Computed values

At the PBEsol level, Fr4MgP2 (R-3m) shows a B_0 of 13 GPa. At the PET-OMat-S (machine-learned potential) level, TiIr2B4 (No. 71) shows a B_0 of 282 GPa. At the PET-MAD-S 1.6 (machine-learned potential) level, In5GaAl2N4As4 (Pm) shows a B_0 of 88 GPa. At the PET-OMat-S+D3(BJ) (machine-learned potential) level, Cd5Mg2S6Se (R3m) shows a B_0 of 57 GPa. According to SevenNet-0 (machine-learned potential), Mo4Ir2PtAg (No. 25) has a B_0 of 280 GPa. At the HSE06 level, AgPd2Zn (Fm-3m) (started as Fm-3m) shows a B_0 of 134 GPa. At the MACE-MPA-0 (machine-learned potential) level, NbSi4C5 (R3m) shows a B_0 of 195 GPa. According to PET-OMat-S (machine-learned potential), Co2Cu3 (No. 166) has a B_0 of 161 GPa. According to PBEsol, Mg3Hg2Se5 (I-4m2) has a B_0 of 49 GPa. At the r2SCAN level, Fe2Co2Sn (No. 166) shows a B_0 of 155 GPa. According to PBEsol, ordered Sn0.2Si0.8 (No. 141) (in the GeSi4 lattice) has a B_0 of 117 GPa. According to PET-MAD-S 1.6 (machine-learned potential), MgSn2PbTe4 (No. 10) has a B_0 of 41 GPa. At the HSE06+D3 level, GaS (No. 164) (remark: doubtful: the result may have an error that comes from the set-up or the analysis) shows a B_0 of 17 GPa. In experiments on GaS (P63/mmc), the bulk modulus is 37 GPa. According to r2SCAN, Mo4W5 (No. 164) (in the Ta4W5 lattice) has a B_0 of 235 GPa. According to EAM (force field), AgCu3 (No. 59) has a B_0 of 112 GPa. According to PET-OMat-S (machine-learned potential), NaTlIn2ICl3 (Pm) has a B_0 of 9 GPa.